Calculated properties

With DFT (PBE), we obtain for Hf2Ir2Sn in P4/mbm a ΔHf of -0.76 eV atom⁻¹.